We ran DFT-PBEsol on Fe substituting for Co (site 3 of 3) in MnCo4Ni3 (P-4m2) (6.25% Fe) and found that its density of states within about 0.4 eV of the Fermi level is 1.138 states/eV per atom, its spin polarisation near the Fermi level is -26.47 %, its net spin moment of the cell is 45.43 μB and its largest spin moment on one atom is 2.997 μB. When the (0 1 0) monoclinic Rb4PdPtC4 surface (No. 12) (d_slab = 8.0 Å) is calculated with DFT-PBEsol, the mean distance to the nearest neighbour is 2.077 Å, the distance between the film's outermost nuclei is 5.280 Å and the shortest distance between two atoms is 1.271 Å. We ran DFT-PBE on tetragonal ordered Pt5CdAs0.5P0.5 (No. 139) (remark: doubtful) and found that its density of states within about 0.4 eV of the Fermi level is 0.419 states/eV per atom. When the (0 1 0) monoclinic BaSnS2 surface (No. 14) (d_slab = 12.1 Å) is calculated with HSE06@PBE, the electron affinity is 1.68 eV. When the (1 0 0) orthorhombic PdNiGe2 surface (No. 31) (d_slab = 5.3 Å) is calculated with DFT-PBE, the surface energy is 1.12 J/m2. When nitrogen on the oxygen site (4-fold site) in orthorhombic Li2GeO3 (No. 36) (on 1 of 18 sublattice sites) is calculated with DFT (r2SCAN), the lattice constant a is 9.642 Å, the lattice constant b is 5.475 Å, the lattice constant c is 4.844 Å, the mean distance from the doped site to its 4 nearest neighbours is 1.968 Å and the change in volume per atom is 0.912 %. When triclinic Sn4S3O5 (No. 1) is calculated with MACE-MPA-0+D3(BJ) (machine-learned potential), the energy of formation is -1.18 eV/atom. When tetragonal Sr2Pb3 (No. 127) is calculated with MACE-MPA-0 (machine-learned potential), the energy of formation is -0.45 eV/atom. When bismuth on the lithium site in cubic LiPt2 (No. 227) (x_Bi = 12.5%) is calculated with LAK (remark: doubtful), the density of states within about 0.4 eV of the Fermi level is 0.318 states/eV per atom. When orthorhombic Ru2Ir (No. 71) is calculated with RPBE, the calculated band gap is 0.00 eV. We ran DFT-PBEsol on the (11-20) hexagonal ordered CaCl1.5Br0.5 surface (No. 187) (d_slab = 4.7 Å) and found that its surface energy is 0.11 J/m2. We ran PBE0@PBE on a (11-20) film of InGaN2 (about 8 Å thick (on the ordered crystal's own axes), with Al for the outermost In) and found that its calculated band gap is 2.85 eV.